Relaxed structures from a DFT study of the reaction Al(C2H5)3* → Al(C2H5)2* + C2H5* on Al/Sc-terminated Al3Sc(111) precovered with 5.2 I per nm²

They can include metastable forms and reference structures, such as a clean host or a free molecule. Learned potentials proposed many of the starting structures, and made any amorphous part.

A slab (Al48I6Sc16), relaxed in rev-vdW-DF2 with the first 32 atoms held:
70
Lattice="11.5808 0 0 -5.7904 10.0292 0 0 0 27.5" pbc="T T F"
Sc 0 0 6
Al 2.895 0 6
Sc 5.79 0 6
Al 8.686 0 6
Al -1.448 2.507 6
Al 1.448 2.507 6
Al 4.343 2.507 6
Al 7.238 2.507 6
Sc -2.895 5.015 6
Al 0 5.015 6
Sc 2.895 5.015 6
Al 5.79 5.015 6
Al -4.343 7.522 6
Al -1.448 7.522 6
Al 1.448 7.522 6
Al 4.343 7.522 6
Al 1.448 0.836 8.364
Al 4.343 0.836 8.364
Al 7.238 0.836 8.364
Al 10.133 0.836 8.364
Sc 0 3.343 8.364
Al 2.895 3.343 8.364
Sc 5.79 3.343 8.364
Al 8.686 3.343 8.364
Al -1.448 5.85 8.364
Al 1.448 5.85 8.364
Al 4.343 5.85 8.364
Al 7.238 5.85 8.364
Sc -2.895 8.358 8.364
Al 0 8.358 8.364
Sc 2.895 8.358 8.364
Al 5.79 8.358 8.364
Al -0.015 1.645 10.736
Al 5.806 1.656 10.713
Al 1.436 4.165 10.716
Al 4.341 4.161 10.714
Al -2.896 6.671 10.729
Sc 5.794 6.661 10.744
Al -1.437 9.191 10.698
Al 1.453 9.159 10.711
Sc 8.688 1.635 10.757
Sc 2.894 1.674 10.822
Al -1.468 4.175 10.758
Al 7.24 4.157 10.805
Sc -0.008 6.68 10.771
Al 2.9 6.706 10.754
Al -4.336 9.189 10.809
Al 4.341 9.155 10.783
Al 4.46 2.528 13.126
Al 7.223 2.511 13.091
Al -1.449 2.566 13.135
Al 1.319 2.556 13.088
Al 0.016 4.971 13.12
Sc 2.884 4.994 13.065
Al 5.727 4.977 13.144
Al -4.287 7.555 13.053
Al -1.493 7.596 13.084
Al 2.864 9.921 13.136
Sc 0.022 10.019 13.127
Al 1.495 7.514 13.156
Al 4.29 7.483 13.176
Al -2.837 9.991 13.177
Sc 5.776 10.024 13.239
Sc -2.911 5.046 13.256
I 9.818 0.966 15.535
I 2.867 3.431 15.515
I -1.054 5.808 15.545
I 6.803 5.126 15.624
I -4.073 9.47 15.592
I 5.805 0.143 15.868
